Calculated properties

compound, symmetry, case, theory, remark, result
B4 Fe1 Hf1, "Cmmm, #65", "point defect V(B)^× (site 3 of 3), 24 atoms per supercell", hybrid DFT (HSE06), -, density of states within about 0.4 eV of the Fermi level 0.182 states/eV per atom
Ga1 Rh5 S8, "F222, #22", "point defect Ga(Rh)^× (6-fold site), 28 atoms per supercell", DFT-PBEsol, -, density of states within about 0.4 eV of the Fermi level 0.444 states/eV per atom
Cu1 Pt6 Zr1, "P4/mmm, #123", -, hybrid DFT (HSE06), -, density of states within about 0.4 eV of the Fermi level 0.608 states/eV per atom
Pt (platinum), "I4/mmm, #139", "point defect Y(Pt), on 1 of 36 sublattice sites", r²SCAN+SOC, -, density of states within about 0.4 eV of the Fermi level 1.268 states/eV per atom
Ag1 Al5 Ti4, "P4/mmm, #123", "point defect V(Ti)^× (site 2 of 2), 40 atoms per supercell", vdW-DF3-opt1, -, density of states within about 0.4 eV of the Fermi level 0.709 states/eV per atom
1T-TiS2, P-3m1, "W substituting for Ti, 1 in 9", rVV10, -, density of states within about 0.4 eV of the Fermi level 0.402 states/eV per atom
Au3 Ca2 Ga4 In1, "P-4m2, #115", "point defect Tl(In), on 1 of 4 sublattice sites", DFT-PBEsol, -, density of states within about 0.4 eV of the Fermi level 0.382 states/eV per atom
Nb1 Ru4 Y3, "P4/mmm, #123", "point defect Co(Ru) (8-fold site), on 1 of 16 sublattice sites", HISS, -, density of states within about 0.4 eV of the Fermi level 0.294 states/eV per atom
Ge1 Si3 Ta1 W1, "P4mm, #99", "point defect Si(Ge)^×, 24 atoms per supercell", TM, -, density of states within about 0.4 eV of the Fermi level 0.233 states/eV per atom
K1 O8 S2 V1, "C2/m, #12", "point defect Cu(i)^×, 36 atoms per supercell", DFT-PBEsol, -, density of states within about 0.4 eV of the Fermi level 0.256 states/eV per atom; spin polarisation near the Fermi level 99.98 %; net spin moment of the cell 7 μB; largest spin moment on one atom 1.891 μB
K4PtP2, R-3m, "Ba substituting for K (6-fold site), 1 in 16", SG4, "doubtful: a missing or small moment may come from starting with too little spin, or none", density of states within about 0.4 eV of the Fermi level 0.641 states/eV per atom
Ni5 Pt7, "P2/m, #10", "point defect V(Pt)^× (next to 7 Ni and 5 Pt), 24 atoms per supercell", hybrid DFT (HSE06), "doubtful: the cells may be in different spin or electronic states, so their differences needn't come from the stated change", density of states within about 0.4 eV of the Fermi level 0.422 states/eV per atom; spin polarisation near the Fermi level -18.59 %; net spin moment of the cell 14.99 μB; largest spin moment on one atom 1.356 μB
Mg2YSi2, P2/m, "Sb substituting for Si, 1 in 12", hybrid DFT (HSE06), -, density of states within about 0.4 eV of the Fermi level 0.270 states/eV per atom
B4 Co1 Fe6 Mn1, "Cmm2, #35", -, r²SCAN+rVV10, -, density of states within about 0.4 eV of the Fermi level 0.469 states/eV per atom; spin polarisation near the Fermi level -34.62 %; largest spin moment on one atom 2.824 μB
Rb2PdPtO4, Pm, -, hybrid DFT (HSE06), -, density of states within about 0.4 eV of the Fermi level 0.446 states/eV per atom
Co1 Fe4 Mn1, "P3m1, #156", "point defect Mn(Fe)^× (next to 3 Co, 6 Fe and 3 Mn), 54 atoms per supercell", r²SCAN+rVV10, -, density of states within about 0.4 eV of the Fermi level 1.277 states/eV per atom
Cu1 Pt8 Y3, "Cm, #8", "point defect V(Pt)^× (site 3 of 4), 36 atoms per supercell", MS-PBEl, -, density of states within about 0.4 eV of the Fermi level 0.543 states/eV per atom
Ga1 N2 Sn1 Zr4, "P-6m2, #187", -, DFT (r2SCAN), -, density of states within about 0.4 eV of the Fermi level 0.394 states/eV per atom
Ti3Ni2AgAl15, Cm, -, HSEsol, -, density of states within about 0.4 eV of the Fermi level 0.359 states/eV per atom; energy of mixing from TiNiAl5 and TiAgAl5 in the R3m structure 10.96 meV/atom
Ca1 Cu3 Ir4 O12, "Im-3, #204", "point defect Ga(Cu), on 1 of 6 sublattice sites", DFT-PBEsol, -, density of states within about 0.4 eV of the Fermi level 0.573 states/eV per atom
Ge1 Ni1 Pd1, "P4/nmm, #129", "point defect Au(Ni), on 1 of 8 sublattice sites", rev-vdW-DF2, -, density of states within about 0.4 eV of the Fermi level 0.330 states/eV per atom
Nb2 Ta1 W5, "I4/mmm, #139", "point defect Sc(Ta), on 1 of 4 sublattice sites", r²SCAN+SOC, -, density of states within about 0.4 eV of the Fermi level 0.602 states/eV per atom
NbAu2, P6/mmm, "Re substituting for Au, 16.7% Re", mBEEF, -, density of states within about 0.4 eV of the Fermi level 0.741 states/eV per atom
Al2 C2 N1 Ti5, "R-3m, #166", -, SOGGA, -, density of states within about 0.4 eV of the Fermi level 0.391 states/eV per atom